wurtzite gallium nitride, Pd_Ga, charge 0, spin 3/2, about C3v symmetry, nucleus: Pd with 4 N at 2.09 Å, part of the defect and with the most spin
functional: PBEsol on HSE06 geometries
remark: transition-metal guests' couplings missed their lab check; the orbital term is left out, and may be large
b(¹⁰⁵Pd) [A∥ = a + 2b]: 0.05 MHz

monoclinic hafnia, Pd_Hf, charge +2, spin 1, about C1 symmetry, nucleus: Pd with 6 O at 1.94 to 2.10 Å, part of the defect, 2.0 Å from the atom with the most spin
functional: HSE06
remark: transition-metal guests' couplings missed their lab check; the orbital term is left out, and may be large
b(¹⁰⁵Pd) [A∥ = a + 2b]: 1.95 MHz

rutile titanium dioxide [P4_2/mnm], Pd_Ti, charge +2, spin 1, about Cs symmetry, nucleus: Pd with 6 O at 1.94 to 1.97 Å, part of the defect, 1.94 Å from the atom with the most spin
functional: DD-PBE0 on HSE06 geometries
remark: transition-metal guests' couplings missed their lab check; a lower, rearranged state exists; the orbital term is left out, and may be large
b(¹⁰⁵Pd) [A∥ = a + 2b]: -3.93 MHz

tetragonal SrTiO3 [I4/mcm], Pd on Ti's site, charge -1, spin 1/2, about C1 symmetry, nucleus: Pd with 6 O at 1.99 to 2.13 Å, part of the defect and with the most spin
functional: DD-PBE0 on HSE06 geometries
remark: transition-metal guests' couplings missed their lab check; some of the distortion may be the host's own; the orbital term is left out, and may be large
b(¹⁰⁵Pd) [A∥ = a + 2b]: -38.1 MHz